Calculated properties

vdW-DF-cx predicts that NbTaAl [P63/mmc] (remark: doubtful: it includes the strain energy of another functional's geometry) has an E_form of -0.15 eV per atom.

PBEsol predicts that tetragonal RhRuHf₂ [P4/mmm] (4:4 superlattice) has a volume per atom of 16.8 Å³ per atom.